{"formula": "PbPt8", "sg": "No. 139", "xc": "SevenNet-l3i5 (machine-learned potential)", "lowest Γ-point phonon frequency excluding acoustic modes (imaginary reported as negative) [1/cm]": 38.28}